Ti solute at the Σ3 (111)[1$\bar{1}$0] STGB in fcc Ir, one solute atom per 0.77 nm²
functional: DFT-r2SCAN
remark: this method missed its lab check
solute binding energy at the most stable site relative to a substitutional site in bulk Ir, negative if bound: -0.14 eV